Simulation summary

At the r2SCAN meta-GGA level, MoZn2Al (P4/mmm, no. 123) shows a formation enthalpy of -0.11 eV per atom.

At the MS0 level, Ca3W2P6 (I4/mmm, no. 139) (remark: doubtful: it includes the strain energy of another functional's geometry) shows a formation enthalpy of -0.45 eV per atom.

At the r²SCAN-L level, W2MoSiC4 (P3m1, no. 156) shows a formation enthalpy of 0.32 eV per atom.

According to PET-OMat-S (machine-learned potential), BaCu2Sb2 (P4/nmm, no. 129) has a formation enthalpy of -0.46 eV per atom.

According to SevenNet-l3i5 (machine-learned potential), Sc4PdAu3Ag4 (Imm2) has a formation enthalpy of -0.61 eV per atom.

According to r2SCAN meta-GGA, MgZnBe2Se4 (I-4, no. 82) has a formation enthalpy of -1.02 eV per atom.

At the TPSS level, ordered MgAs0.5P1.5 (C2, no. 5) shows a formation enthalpy of -0.42 eV per atom.

According to r²SCAN+D3(BJ), RbP3 (I4/mcm, no. 140) has a formation enthalpy of 0.03 eV per atom.

According to HSE06 hybrid DFT, CaZn5As4 (P-3m1, no. 164) (remark: doubtful: it includes the strain energy of another functional's geometry) has a formation enthalpy of -0.45 eV per atom.

According to rVV10, ScBrI2 (C2/m, no. 12) has a formation enthalpy of -1.69 eV per atom.

At the r²SCAN+rVV10 level, Ta2Mn3Be (R-3m, no. 166) (remark: doubtful: it includes the strain energy of another functional's geometry) shows a formation enthalpy of -0.06 eV per atom.

At the BEEF-vdW level, Ti2CAs (P6_3/mmc, no. 194) shows a formation enthalpy of -0.89 eV per atom.

At the r2SCAN meta-GGA level, Ca6S5 (C2/m, no. 12) shows a formation enthalpy of -2.21 eV per atom.

At the mBEEF level, In4Al2NSb3As2 (Pm, no. 6) (remark: doubtful: it includes the strain energy of another functional's geometry) shows a formation enthalpy of -0.15 eV per atom.

According to r2SCAN meta-GGA, ordered Cd0.25Zn0.75O (R3m, no. 160) has a formation enthalpy of -1.47 eV per atom.

According to r2SCAN meta-GGA, Cd2HgZnSTe3 (Amm2, no. 38) has a formation enthalpy of -0.47 eV per atom.

According to r2SCAN meta-GGA, MgCuZn3O5 (Imm2, no. 44) has a formation enthalpy of -1.62 eV per atom.

At the HSE06 hybrid DFT level, SrMgPd2Zn (I-4m2) (remark: doubtful: it includes the strain energy of another functional's geometry) shows a formation enthalpy of -0.66 eV per atom.

According to optB86b-vdW, Al2C (P-3m1, no. 164) has a formation enthalpy of 0.23 eV per atom.

At the DFT-LDA level, NiPdAu2Sn8 (I4/mmm, no. 139) (remark: doubtful: it includes the strain energy of another functional's geometry) shows a formation enthalpy of -0.22 eV per atom.

According to r2SCAN meta-GGA, MoAgCu2 (Pmm2, no. 25) has a formation enthalpy of 0.46 eV per atom.

According to r2SCAN meta-GGA, Rh3Zn (P4/mmm, no. 123) has a formation enthalpy of -0.16 eV per atom.

According to BEEF-vdW, Nb4InSiC2 (P-6m2, no. 187) has a formation enthalpy of -0.51 eV per atom.

At the MS1 level, Cd2Nb2S7 (C2/m, no. 12) shows a formation enthalpy of -0.63 eV per atom.